Computed values

[DFT (LDA)] zincblende magnesium selenide: hole conductivity effective mass (directional harmonic mean) = 0.443 m₀
[mBEEF] Bi2InSbSTe5 [Pm]: hole conductivity effective mass (directional harmonic mean) = 0.250 m₀
[DFT-PBEsol] cesium hexafluoroiodate(V) [R3̄, #148] (remark: doubtful): hole conductivity effective mass (directional harmonic mean) = 3.971 m₀
[r2SCAN+D3(BJ)] Sn₄PtS₅Se₅ [Cm, #8], 2D form, 1 layer: hole conductivity effective mass (directional harmonic mean) = 0.489 m₀
[r2SCAN+D3(BJ)] ScOBr [Pmmn] (remark: doubtful): hole conductivity effective mass (directional harmonic mean) = 1.593 m₀
[DFT-PBEsol] ordered Cs₀.₅K₁.₅ScInO₄ [C2/m, #12]: hole conductivity effective mass (directional harmonic mean) = 1.072 m₀, ΔE_mix vs. P2/m K₂ScInO₄ and P2/m Cs₂ScInO₄ = 21.02 meV/atom
[DFT (r2SCAN)] GaAlIn₃BP₆ [Cm, #8]: hole conductivity effective mass (directional harmonic mean) = 0.282 m₀
[mBEEF] ordered Zn₀.₄Cd₀.₆Se₀.₁S₀.₁Te₀.₈ [P1, #1]: hole conductivity effective mass (directional harmonic mean) = 0.246 m₀
[TASK] MgSbSe₂Br [C2/m, #12]: hole conductivity effective mass (directional harmonic mean) = 1.716 m₀
[DFT-PBEsol] Cs2CoS2F [P-3m1] (remark: doubtful): hole conductivity effective mass (directional harmonic mean) = 2.337 m₀
[DFT (LDA)] BiInSb2Se6 [Cm] (remark: doubtful): hole conductivity effective mass (directional harmonic mean) = 0.658 m₀
[rVV10] ZrS2Br2 [P-1], sheet, 2 layers: hole conductivity effective mass (directional harmonic mean) = 2.728 m₀
[SCAN] ordered Rb₀.₅K₀.₅Na₀.₅Li₀.₅Te [Pmm2, #25] (remark: doubtful): hole conductivity effective mass (directional harmonic mean) = 1.022 m₀
[DFT (r2SCAN)] HfS₂Cl₂ [C2/m, #12]: hole conductivity effective mass (directional harmonic mean) = 2.063 m₀, optical transition energy (median) = 7.152 eV
[DFT (r2SCAN)] KRhTe₂ [R3m, #160] (remark: doubtful): hole conductivity effective mass (directional harmonic mean) = 0.671 m₀
[DFT (r2SCAN)] K₂AuI₃Br₂ [P1̄, #2] (remark: doubtful): hole conductivity effective mass (directional harmonic mean) = 0.165 m₀